At the transition-state theory with Eckart tunneling on ωB97M-V//ωB97X-D3(BJ) level, the gas-phase protolysis WCl5 + HBr → WBrCl4 + HCl (remark: this method missed its lab check on rates; strong spin-orbit coupling is left out) shows a log10 of the per-collision reaction probability at 100 °C in the high-pressure limit of -6.0, a log10 of the per-collision reaction probability at 200 °C in the high-pressure limit of -5.5, a log10 of the per-collision reaction probability at 300 °C in the high-pressure limit of -5.2 and a log10 of the per-collision reaction probability at 400 °C in the high-pressure limit of -4.9. At the transition-state theory with Eckart tunneling on ωB97M-V//ωB97X-D3(BJ) level, the gas-phase ligand exchange GeH(CH3)3 + Al(CH3)3 → Ge(CH3)4 + AlH(CH3)2 (remark: not checked against measurements) shows a log10 of the per-collision reaction probability at 100 °C in the high-pressure limit of -20.1, a log10 of the per-collision reaction probability at 200 °C in the high-pressure limit of -17.1, a log10 of the per-collision reaction probability at 300 °C in the high-pressure limit of -15.1 and a log10 of the per-collision reaction probability at 400 °C in the high-pressure limit of -13.7.